Calculated properties

Within LDA, SnPtS2Te2 in P2/m (-1.2% equibiaxial strain in (001)) is found to have a DOS within ~0.2 eV of E_F of 0.325 states/eV per atom, an E(ε) − E(0) of 2.018 meV/atom and a mean in-plane stress (negative in compression) of -0.993 GPa. ZrV2C2 in Immm was studied in SCAN+rVV10, where its DOS within ~0.2 eV of E_F equals 0.366 states/eV per atom.